Simulation summary

Crystal, Space group, System, Method, Remark, Result
CaPt2ZnSi, P4/nmm, -, HSE12s, -, D(E) averaged from about 0.4 eV below to about 0.4 eV above EF 0.383 states/eV per atom
Cu1 Ir1 S2, P21/m, -, N12-SX, -, theoretical bandgap 2.0 eV
Ba4N2ClI, C2/m, -, HSE, doubtful, directional harmonic mean hole mass ⟨1/mh*⟩⁻¹ 1.653 mₑ
Hf3 Rh2 Ta1(110) surface, P4/mmm, 4.6 Å thick film, r²SCAN, -, specific surface energy 1.9 J/m^2
RuRh2Pt, P4mm, -, GGA-PBEsol, -, lowest optical-branch frequency at the BZ center (negative for an imaginary mode) 117.3 cm⁻¹
Ga1 Mn1 Ni1 Ru1, F-43m, -, r²SCAN, -, D(E) averaged from about 0.2 eV below to about 0.2 eV above EF 0.353 states/eV per atom; mean carrier speed at the Fermi energy 2.586 10⁵ m/s; spin polarisation near the Fermi level 68.50 %; largest single-site spin moment (m_max) 3.531 μ_B
Bi2 Hf3 P2 Zr1, P3m1, "Sb substitutional on Bi (next to 6 Hf), x_Sb = 25%", HSE12s, -, D(E) averaged from about 0.4 eV below to about 0.4 eV above EF 0.246 states/eV per atom
plutonium monosilicide (PuSi), Pnma, "(001) surface, 5.6 Å thick film", GAM, -, vacuum work function 3.4 eV
Bi1 Cs1 Ga1 H1, P3m1, "neutral Cs vacancy, supercell size: 36 atoms, reference: pure elements", r²SCAN, doubtful, energy of formation 2.2 eV
Rb2KInF6, I4/m, "Pb substituting for In, 1 in 4", PBE0, -, theoretical largest gap near EF 3.303 eV; theoretical E_gap (HOMO-LUMO) 2.220 eV; net μ_spin per cell 1 μ_B; largest single-site spin moment (m_max) 0.254 μ_B
MnRh2Pd6, C2/m, -, GGA-PBEsol, not the ground state, volume 14 Å³/atom
Pd2 Sc1 Zn3, P6/mmm, -, r²SCAN, -, D(E) averaged from about 0.4 eV below to about 0.4 eV above EF 0.516 states/eV per atom
NaCoF3, Pnma, -, HSE, not the ground state, theoretical bandgap 4.5 eV
Al6 Ni1 Ti3, Amm2, -, MEAM (force field), -, Debye temperature from elastic constants 490.1 K
Al4 Cu1 Mo1, I4/mmm, "In substitutional on Al, 1 out of 16", r²SCAN, -, ΔE_sub 0.5 eV
Ga1 O2 V1, -, "film, in (11-20) orientation,, roughly 8 angstroms thick, using the ordered phase's crystallographic axes", HSE, -, theoretical bandgap 0.0 eV
Cu1 Ru4 Zr5(110) surface, P4/mmm, 6.8 Å thick film, HSE, -, D(E) averaged from about 0.2 eV below to about 0.2 eV above EF 0.603 states/eV per atom
CdSn3Se4, R-3m, "neutral Cu interstitial, 32-atom cell, from the pure elements", WC, doubtful: it includes the strain energy of another functional's geometry, energy of formation 0.7 eV
Pd2Si, P31m, "Cd substituting for Pd (11-fold site), 1 in 18", r²SCAN, -, ΔE_sub 1.2 eV
Sc2Mn3Zn3Cd, Cm, -, r2SCAN+rVV10, -, D(E) averaged from about 0.4 eV below to about 0.4 eV above EF 0.599 states/eV per atom
Ba1 C2 F2 O6 Pb2, R-3m, "In substitutional on Pb, 1 out of 8", DD-r2SCANH, doubtful: the result may have an error that comes from the set-up or the analysis, largest single-site spin moment (m_max) 0.195 μ_B
Ba4SrIn6, P-6m2, "neutral N interstitial, 33-atom cell, from the pure elements", r2SCAN+rVV10, -, energy of formation -0.8 eV
Fr2 I4 Sn1, I4/mmm, -, GGA-PBEsol, -, conduction-band effective mass 0.14 mₑ
Mg2TaN3, -, "(100) film, about 10 Å thick ({11-20} on the underlying hexagonal axes)", vdW-DF, -, electron affinity (EA) 1.7 eV